DFT results

- FePtNi (P1): PBEsol magnetic moment 1.3 μB/atom